B2 AlIr was studied in PBE, where its average electron speed at the Fermi level equals 4.606 10⁵ m/s, its directionally averaged bare plasma frequency equals 4.355 eV and its ρ_0λ averaged over transport directions equals 23.26 10⁻¹⁶ Ω m².
CuAl2 in P-3m1 (on the lattice of NiAl2) was studied in r2SCAN (remark: doubtful), where its average electron speed at the Fermi level equals 9.607 10⁵ m/s.